Calculated properties

formula; space group; system; functional; remark; result
the gas-phase protolysis Mo(NH2)Cl3 + NH3 → Mo(NH2)2Cl2 + HCl; -; -; r²SCAN-D4//ωB97X-D3(BJ); the same calculation in ωB97M-V missed its lab check on transition metals' reaction enthalpies; ΔH of reaction at 298 K 58.6 kJ/mol
O vacancy near the a-Al2O3/SnO(001) interface; -; 1.1 Å into the amorphous Al2O3 from interface 1, total charge 0, reaction: the O vacancy + H2 → 2 H on its cations; r²SCAN+rVV10; "one path at one site in one model; only H's modes are counted; not checked against measurements"; "zero-point energy correction to the forward activation energy, with hydrogen -0.030 eV; zero-point energy contribution to the forward reaction barrier for deuterium -0.021 eV; change in reverse barrier height due to zero-point energy, H case -0.070 eV; ΔZPE of the reverse barrier with deuterium -0.049 eV; zero-point energy contribution to ΔE of reaction, with hydrogen 0.040 eV; reaction-energy shift from zero-point motion for ²H 0.028 eV"
monoclinic zirconium oxide; P21/c; defect pair of C substituting for O and Sr substituting for Zr (C_{O}–Sr_{Zr}), in its lowest form at each charge; DD-r²SCAN; "its two charges lie on unlike sites or axes; not checked against measurements"; "(2+/0) level relative to the valence band maximum 3.60 eV; pressure coefficient of the (+2/0) transition level relative to the valence band maximum -2 meV/GPa; shift per unit pressure of the (+2/0) trap depth measured from the conduction band edge, EC − ET 4 meV/GPa"
the aqueous cleavage of the In-O bond of In(OH)F(H2O)-OIn(OH)2(H2O) (a cluster model of In2O3) by HCl; -; 3 further explicit waters, etchant at 1 mol/L, its parts already together, a path on which the metal first binds the new group; ωB97M-V/SMD//B3LYP-D4; "this method missed its lab check; includes the metal's uptake of water; the metal may hold too few waters; forms with a further bridge, which can be much lower, were left out"; "electronic energy of the In–Cl bond-forming first transition state with respect to the separated reactants -154.6 kJ/mol; ΔE(TS2, In–O cleavage) relative to separated reactants -161.4 kJ/mol"
hexagonal tungsten disulphide; P63/mmc; 2H polytype, in shear on (0001) along [2-1-10], other stresses relaxed; optB88-vdW; the same calculation in r2SCAN+rVV10 missed its lab check; ideal shear strength (first maximum of the true stress) 0.56 GPa
amorphous SiO2 surface model (OH coverage = 4.1 nm⁻²); -; "band of the O-H stretch of hydrogen-bonded OH bonded to Si (the lower in wavenumber of 2 such; one mode per cell) at the reacting site before the step O-H* + SiMe3(NC4H8) → O-SiMe2(NC4H8)* + CH4, 1.5 nm² cell"; DFT (PBEsol); one small patch, and a learned potential made the glass; avg. bond length (stretching bonds) 0.993 angstrom
ordered Hf0.5Zr0.5O2; Pc; defect pair of Sr substituting for Hf and Ta substituting for Hf (Sr_{Hf}–Ta_{Hf}), an ordered alloy, in its lowest form at each charge; HSE06 hybrid DFT; "the spin is unsure; the pair may not be bound; the supercell may bias an open shell's anisotropy; its two charges lie on unlike sites or axes; not checked against measurements"; "thermodynamic transition level ε(-2/-3) relative to the valence band maximum at a hydrostatic volumetric strain of -1.5% 5.348 eV; thermodynamic transition level ε(-2/-3) relative to the valence band maximum at a hydrostatic volumetric strain of +1.5% 5.255 eV; (-2/-3) charge transition level above the VBM at -2% biaxial strain in the (001) plane 5.197 eV; (-2/-3) charge transition level above the VBM at +2% biaxial strain in the (001) plane 5.307 eV; CTL (-2/-3) referenced to the valence band edge at -1% strain, uniaxial loading along [100] 5.297 eV; CTL (-2/-3) referenced to the valence band edge at +1% strain, uniaxial loading along [100] 5.301 eV"
aqueous conversion of [La(SO4)2(H2O)7]⁻ (capped square antiprismatic, singlet, ligand bound by 2 sulfuryl O) to [La(SO4)2(H2O)6]⁻ (capped square antiprismatic, singlet, ligand bound by 3 sulfuryl O); -; "balanced by liquid water; ligand, in any protonation state: sulfate"; ωB97M-V/SMD//B3LYP-D4 with 12 explicit outer waters and a learned potential's vibrations; "not checked against measurements; unsure by about 10 kJ/mol"; standard-state Gibbs free energy change (25 °C) 0.0 kJ/mol
fourth transition state in the aqueous oxidation of the Ge-Si bond of Ge(OH)3-SiH3 (a cluster model of SiGe) by H2O2 with HF; -; "3 further explicit waters, etchant at 1 mol/L, its parts already together, multistep oxidation; at this point: Ge-O forms, O-O breaks and 2 H transfers"; ωB97M-V/SMD//B3LYP-D4; -; "IAO-derived charge of the germanium center 0.96 e; IAO partial charge of the leaving silicon atom 1.09 e; Wiberg index of the developing Ge···O bond 0.34"
clean RuO2(110); -; ordered monolayer of the amine C8H19N (R-NH2 → RNH2*, R = octyl), 3.4 molecules per nm², 2 per cell; rev-vdW-DF2; "not checked against measurements; r2SCAN+rVV10's magnetism here may be an artefact"; substrate workfunction (WF) before SAM deposition 5.67 eV
interstitial O near SiO2 on the (0001) and (000-1) faces of 4H-SiC; -; 4.9 Å into the 4H-SiC from interface 2, the C face, (000-1), of 4H-SiC against SiO2, bonded to 1 C + 2 Si at charge +2, bonded to 3 Si at charge -2; HSE06 hybrid DFT; "one site in one model; one charge is only metastable; this method missed its lab check"; "vertical transition level for charge +2 to +1 above the VBM of 4H-SiC 0.19 eV; ionic relaxation energy in charge state +1 after a vertical transition from charge state +2 0.46 eV; ΔQ (+2/+1) 1.0 amu^½ Å"
reaction SiH3CH3* → CH3* + SiH3* on Si-terminated Mo3Si(110) precovered with 7.4 CH3 per nm²; -; 1.35 nm² cell; rev-vdW-DF2; "this method missed its lab check on clean surfaces' barriers; the layer rearranges into a lower form than its reference; the layer has a lower arrangement that the search missed; the layer rearranges into a higher form than its reference, and a lower one may exist"; transition-state energy relative to the separately adsorbed products 0.29 eV